First-principles data

With r2SCAN+U, we obtain for a random solid solution of V$_x$Sn$_{1-x}$O$_2$ (x = 0.125) in Cmmm (remark: The cell didn't keep the structure that is given, since the atoms of one kind of site moved 0.13 Å together, so its values are those of a distorted form) a formation energy per atom of -2.02 eV atom⁻¹.

Calculations on a random alloy of Pb0.255Ca0.745S in Fm-3m with r2SCAN+rVV10 yield a formation energy per atom of -2.01 eV atom⁻¹.